Hf₂MoPt [Fm3̄m, #225] by LAK -> DOS near EF (about ±0.2 eV) 0.286 states/eV per atom, Fermi-surface average of vF 3.895 10⁵ m/s